gaseous MoH6, name: molybdenum hexahydride by binary-encounter-Bethe (BEB) theory on Hartree-Fock orbitals with an ωB97M-V threshold (remark: not checked against measurements; Hartree-Fock's electronic state may differ from DFT's) => peak total electron-impact ionisation cross-section 8.31 Å², electron energy E_max at peak ionization cross section 66 eV